{"compound": "AsCs2Tl", "space_group": "Amm2, No. 38", "system": "(010) surface, film 8.4 angstroms in thickness", "method": "HSE", "ionization potential [eV]": 2.53}
{"compound": "CaGaInPd2", "system": "film, in (100) orientation,, ca. 9 Å thick, in the ordered crystal's own setting, outermost Ga sites occupied by Sn", "method": "HSE12", "computed band gap [eV]": 0.00}
{"compound": "AgBiTe2", "space_group": "R-3m, No. 166", "system": "iodine-on-tellurium substitution, 1 of 14 replaced", "method": "GGA-PBEsol", "remark": "doubtful", "density of states N(E) averaged over approximately EF ± 0.4 eV [states/eV per atom]": 0.230}
{"compound": "CoHfNbSi2", "space_group": "C2/m, No. 12", "system": "(010) surface, film 5.7 angstroms in thickness", "method": "GGA-PBEsol", "work function Φ [eV]": 4.40}
{"compound": "PdRh4", "space_group": "Immm, No. 71", "system": "(001) surface, film 13.5 angstroms in thickness", "method": "HSE", "remark": "doubtful: it includes the strain energy of another functional's geometry", "surface energy σ [J/m2]": 2.56}
{"compound": "Cd2SeTe2Zn", "space_group": "Cmc2_1, No. 36", "system": "(010) surface, film 3.8 angstroms in thickness", "method": "HSE", "electron affinity [eV]": 3.26}
{"compound": "NiB", "space_group": "C2/c", "method": "r²SCAN", "density of states N(E) averaged over approximately EF ± 0.4 eV [states/eV per atom]": 0.456}
{"compound": "L10 NiPt", "space_group": "P4/mmm", "method": "GGA-PBEsol", "V/N [A^3/atom]": 12.8}